Q: What does r²SCAN+rVV10 give for SnAs2Te4 in R-3m?
A: The distance to the convex hull is 30 meV per atom, the cohesive energy is 2.86 eV atom⁻¹, the density is 6.35 g/cm³ and the formation energy per atom including spin-orbit coupling is -0.052 eV atom⁻¹.

Task: estimate the r²SCAN+U shifted to the HSE06 gap result for CeSiBO5 in P31.
Answer: refractive index in the long-wavelength limit 1.71, ion-clamped dielectric constant 2.92, real refractive index (589 nm) 1.72, Δn (long-wavelength limit) 0.007, 589 nm birefringence 0.007 and νd 82